Simulation summary

We ran DFT (r2SCAN) on Tl$_2$PO$_3$ [Pbca] and found that its electron mass (along a) is 0.69 m_e, its electron mass (along b) is 0.93 m_e and its electron mass (along c) is 1.6 m_e.